Calculated properties

With DFT-PBE, we obtain for a two-dimensional structure of SnSe2 (tin diselenide) an average two-dimensional elastic modulus E_2D of 53.98 N/m. Calculations on a sheet of BiSbTe3 with PBE+D3(BJ) yield an average two-dimensional elastic modulus E_2D of 57.14 N/m. With DFT-PBEsol, we obtain for a two-dimensional structure of Bi (bismuth) an average two-dimensional elastic modulus E_2D of 24.90 N/m. With PET-MAD-S 1.6 (machine-learned potential), we obtain for a sheet of SnGeTe4 an average two-dimensional elastic modulus E_2D of 23.60 N/m. With MACE-MPA-0 (machine-learned potential), we obtain for a two-dimensional structure of BiSbSeTe2 an average two-dimensional elastic modulus E_2D of 41.71 N/m. With DFT-PBE, we obtain for a sheet of GaOCl an average two-dimensional elastic modulus E_2D of 90.90 N/m. Calculations on a sheet of MoTe2 with DFT-r2SCAN yield an average two-dimensional elastic modulus E_2D of 82.15 N/m. With DFT-PBE, we obtain for a two-dimensional structure of Si (silicon) an average two-dimensional elastic modulus E_2D of 70.02 N/m. Calculations on a two-dimensional structure of CaH2O2 with DFT (LDA) yield an average two-dimensional elastic modulus E_2D of 45.23 N/m. Calculations on a sheet of Al2TeSe with PBE+D3(BJ) yield an average two-dimensional elastic modulus E_2D of 63.11 N/m. Calculations on a sheet of InS with SevenNet-0 (machine-learned potential) yield an average two-dimensional elastic modulus E_2D of 48.59 N/m. Calculations on a two-dimensional structure of Cs2O (cesium oxide) with DFT (LDA) yield an average two-dimensional elastic modulus E_2D of 20.37 N/m. With PET-MAD-S 1.6 (machine-learned potential), we obtain for a two-dimensional structure of SnS2 (tin disulfide) an average two-dimensional elastic modulus E_2D of 67.90 N/m. Calculations on a two-dimensional structure of HfSSe with PET-OMat-S+D3(BJ) (machine-learned potential) yield an average two-dimensional elastic modulus E_2D of 70.50 N/m. With GFN1-xTB (tight binding), we obtain for a two-dimensional structure of ordered W0.5Mo0.5Se2 an average two-dimensional elastic modulus E_2D of 90.07 N/m. Calculations on a two-dimensional structure of TiSe2 (titanium diselenide) with GFN1-xTB (tight binding) yield an average two-dimensional elastic modulus E_2D of 36.35 N/m. Calculations on a sheet of CdZnI4 with PET-MAD-S 1.6 (machine-learned potential) yield an average two-dimensional elastic modulus E_2D of 25.52 N/m. With DFT-PBEsol, we obtain for a two-dimensional structure of GeSe (germanium selenide) an average two-dimensional elastic modulus E_2D of 46.38 N/m. Calculations on a two-dimensional structure of CdBr2 (cadmium bromide) with SevenNet-0 (machine-learned potential) yield an average two-dimensional elastic modulus E_2D of 18.07 N/m. With MACE-MPA-0 (machine-learned potential), we obtain for a sheet of BiInSeTe2 an average two-dimensional elastic modulus E_2D of 46.71 N/m. Calculations on a two-dimensional structure of GaTe (gallium telluride) with DFT-PBEsol yield an average two-dimensional elastic modulus E_2D of 58.92 N/m. Calculations on a sheet of Sc2SeTe2 with DFT-PBEsol yield an average two-dimensional elastic modulus E_2D of 76.06 N/m. Calculations on a two-dimensional structure of PbI2 (lead iodide) with PET-OMAD-S (machine-learned potential) yield an average two-dimensional elastic modulus E_2D of 10.23 N/m. Calculations on a two-dimensional structure of GaSe (gallium selenide) with DFT-PBEsol yield an average two-dimensional elastic modulus E_2D of 71.20 N/m. Calculations on a sheet of Bi2Te3 with MACE-MPA-0+D3(BJ) (machine-learned potential) yield an average two-dimensional elastic modulus E_2D of 46.51 N/m. Calculations on a two-dimensional structure of ZnO (zinc oxide) with PET-OMat-S (machine-learned potential) yield an average two-dimensional elastic modulus E_2D of 59.24 N/m. With DFT-PBEsol, we obtain for a sheet of SrSnF2I2 an average two-dimensional elastic modulus E_2D of 50.52 N/m. Calculations on a two-dimensional structure of MoSSe with GFN1-xTB (tight binding) yield an average two-dimensional elastic modulus E_2D of 76.28 N/m. Calculations on a two-dimensional structure of NbSnS4 with PET-OMat-S (machine-learned potential) yield an average two-dimensional elastic modulus E_2D of 32.48 N/m. With PET-OMAD-S (machine-learned potential), we obtain for a two-dimensional structure of ordered PbS0.5Se0.5 an average two-dimensional elastic modulus E_2D of 37.31 N/m. With DFT-PBEsol, we obtain for a two-dimensional structure of GeSb2Se4 an average two-dimensional elastic modulus E_2D of 87.32 N/m. Calculations on a two-dimensional structure of Bi2Se3 (bismuth selenide) with PBEsol+D3 yield an average two-dimensional elastic modulus E_2D of 65.41 N/m.